Calculated properties

Formula & Symmetry & System & Functional & Remark & Result & measured \\
\hline
ordered K$_{0.5}$Na$_{3.5}$MnO$_3$ & C2/m, no. 12 & - & DFT (r2SCAN) & - & net spin moment 0.00 μB/atom & - \\
Zr$_2$CN & C2/m, no. 12 & -2.4% strain along the [010] axis, no transverse cell relaxation & revPBE & - & theoretical energy band gap 0.00 eV & - \\
2H-WSe2 & P63/mmc & -1.2% uniaxial strain along [0001] & PBE+D3(BJ) & - & length of lattice vector a 3.283 Å; lattice parameter c 12.63 Å; crystal density 9.623 g/cm³; mean nearest-neighbour (NN) spacing 2.535 Å; distance from selenium to the closest atom in its first coordination shell 2.535 Å; longest Se–neighbour distance in the first coordination sphere 2.535 Å & unstrained WSe2 (2H, P63/mmc): a = 3.282, c = 12.937 Å; unstrained WSe2 (hexagonal, P63/mmc): density 9 g/cm³ \\
ordered Mg$_{0.5}$Zn$_{0.5}$Te & P3m1, no. 156 & - & DFT (LDA) & doubtful; without LO-TO splitting & ω$_{max}$(Γ) 270 1/cm & - \\
Ba$_2$FeTaO$_6$ & P4/mmm, no. 123 & - & DFT (PBE) & - & electronic density of states near the Fermi level (within about 0.2 eV) 0.238 states/eV per atom; spin polarisation near the Fermi level -55.85 %; highest spin magnetic moment among all atomic sites 3.558 μB & - \\
BN & - & nanosheet & DFT (r2SCAN) & - & electron affinity 0.81 eV & - \\
Y2MnCrO6 & P-6m2 & - & MACE-MPA-0 (machine-learned potential) & without LO-TO splitting & ω$_{max}$(Γ) 704 1/cm & - \\
ordered Sc$_{0.875}$In$_{0.125}$N & Cmmm, no. 65 & - & DFT (r2SCAN) & - & V/N 11.6 Å^3/atom & - \\
ordered Mg$_{0.5}$Hg$_{0.5}$I$_2$ & P$\bar{4}$m2, no. 115 & +1.5% (001) biaxial strain & PBE+D3(BJ) & - & E$_{strain}$ 1.087 meV atom⁻¹; direction-averaged in-plane stress σ$_{ip}$ (positive for tension) 0.289 GPa & - \\
ordered HgS$_{0.5}$Te$_{0.5}$ & P3m1, no. 156 & - & DFT (r2SCAN) & - & V/N 30.7 Å^3/atom & - \\
ordered Mg$_{0.125}$Hg$_{0.375}$Zn$_{0.5}$S & Pm, no. 6 & uniaxial [100] strain of +2.25% & DFT (LDA) & - & theoretical energy band gap 0.47 eV & - \\
LuNbO$_4$ & P2$_1$, no. 4 & - & MACE-MPA-0 (machine-learned potential) & - & frequency of the lowest Γ-point optical mode (negative values denote imaginary frequencies) 108.7 1/cm & - \\
CaAl$_2$ & P6/mmm, no. 191 & initial space group P$\bar{3}$m1 & rSCAN & doubtful & average v$_F$ 8.136 10⁵ m/s & - \\
Pt$_3$Se$_2$Te$_4$ & C2/m, no. 12 & C2/m ordering, 50% unlike pairs & r²SCAN+D3(BJ) & - & enthalpy of formation -0.42 eV atom⁻¹ & - \\
HfSi$_3$C$_4$ & P3m1, no. 156 & at a pressure of 6 GPa & GFN1-xTB (tight binding) & doubtful & electron effective mass 2.99 m0 & - \\
K$_2$CdSiSe$_4$ & I$\bar{4}$, no. 82 & uniaxial [110] strain of +1% & DFT (PBE) & - & theoretical minimum direct band gap 2.013 eV & - \\
RbCuScN$_2$ & P$\bar{4}$m2, no. 115 & uniaxial [100] strain of +2% & DFT (PBE) & - & lattice parameter c 6.409 Å; crystal density 3.825 g/cm³; mean nearest-neighbour (NN) spacing 2.262 Å; distance from nitrogen to the closest atom in its first coordination shell 2.050 Å; longest N–neighbour distance in the first coordination sphere 2.167 Å; mean lateral strain ε$_{lat}$ -0.751 % & - \\
LaLuAl$_2$O$_6$ & P$\bar{3}$m1, no. 164 & +0.75% (11$\bar{2}$0) biaxial strain & DFT (r2SCAN) & - & electron effective mass 0.40 m0 & - \\
CrTiCP & Pm, no. 6 & - & DFT (PBEsol) & - & enthalpy of formation -0.59 eV atom⁻¹ & - \\
Y2AlVO7 & Cm & - & DFT (PBEsol) & - & V/N 13.9 Å^3/atom & - \\
Sr2HfRuO6 & C2/m & -1% (001) biaxial strain & MACE-MPA-0 (machine-learned potential) & - & V/N 13.1 Å^3/atom & - \\
Sn$_2$CO$_2$ & - & nanosheet, +3% in-plane biaxial strain & DFT (PBE) & - & ionisation energy 7.01 eV & - \\
ordered SrZr$_{0.5}$Hf$_{0.5}$O$_3$ & Amm2, no. 38 & at a pressure of 4 GPa & HSE06@PBE & - & theoretical energy band gap 5.41 eV & - \\
FeWN2 & P-6m2 & - & DFT (r2SCAN) & - & net spin moment 0.00 μB/atom & - \\